At the DD-RSH-CAM level, P on Ga's site in Ga7AlAs8 in F-43m (an ordered alloy, on the 4a site with 4 As neighbours at a mean 2.46 Å) shows an emission width at 300 K (electron capture at charge +2) of 0.24 eV.